| Compound | Space group | Case | Theory | Result |
|---|---|---|---|---|
| 15R-zinc sulphide | - | (0001) biaxial strain, ε = +0.8% | Stillinger-Weber (force field) | strain energy per atom 0.707 meV atom⁻¹; average in-plane stress (tensile positive) 0.724 GPa |
| Ca4MgTe5 | Immm | +2% biaxial strain in the (001) plane | PET-OMat-S (machine-learned potential) | strain energy per atom 5.738 meV atom⁻¹; average in-plane stress (tensile positive) 1.419 GPa |
| corundum-type gallium(III) oxide | - | (10-10) biaxial strain, ε = +3% | GFN1-xTB (tight binding) | strain energy per atom 6.526 meV atom⁻¹; average in-plane stress (tensile positive) 2.445 GPa |
| Zr<sub>2</sub>SnPtSe<sub>8</sub> | No. 156 | (0001) biaxial strain, ε = +1% | BEEF-vdW | strain energy per atom 2.006 meV atom⁻¹; average in-plane stress (tensile positive) 1.165 GPa |
| Rb3TeF | Pm-3m | +1% biaxial strain in the (001) plane | PBEsol | strain energy per atom 0.706 meV atom⁻¹; average in-plane stress (tensile positive) 0.440 GPa |
| Be<sub>2</sub>SSe | No. 122 | uniaxial [100] strain of +0.8% | r²SCAN | strain energy per atom 0.346 meV atom⁻¹; uniaxial stress σ (positive in tension) 0.934 GPa |
| wurtzite InP | P63mc | -2.4% biaxial strain in the (11-20) plane, other dimensions held | GFN1-xTB (tight binding) | strain energy per atom 16.33 meV atom⁻¹; average in-plane stress (tensile positive) -4.278 GPa |
| wurtzite SiGe | P63mc | +2.4% shear strain between [11-20] and [0001] | Tersoff (force field) | strain energy per atom 1.960 meV atom⁻¹; tangential stress 1.226 GPa |
| SnGe2 | P-3m1 | +1% biaxial strain in the (0001) plane, other dimensions held | GFN1-xTB (tight binding) | strain energy per atom 2.388 meV atom⁻¹; average in-plane stress (tensile positive) 1.357 GPa |
| MgZnSSe | Pmm2 | +1% biaxial strain in the (001) plane | r²SCAN | strain energy per atom 0.928 meV atom⁻¹; average in-plane stress (tensile positive) 0.668 GPa |
| Mg<sub>3</sub>CdTe<sub>4</sub> | No. 215 | uniaxial [111] strain of -1.5% | PBEsol | strain energy per atom 1.064 meV atom⁻¹; uniaxial stress σ (positive in tension) -0.653 GPa |
| Mg<sub>2</sub>CdZn<sub>2</sub>S<sub>5</sub> | No. 119 | (001) biaxial strain, ε = +3% | r²SCAN | strain energy per atom 7.735 meV atom⁻¹; average in-plane stress (tensile positive) 1.831 GPa |